{"compound": "Cu3 S8 Ta4", "space_group": "R3m, #160", "method": "PBE", "ρ_calc [g/cm^3]": 7.46, "energy relative to the most stable decomposition products [meV atom⁻¹]": 19, "cohesive energy [eV atom⁻¹]": 5.38, "N(EF) [per eV per atom]": 0.22}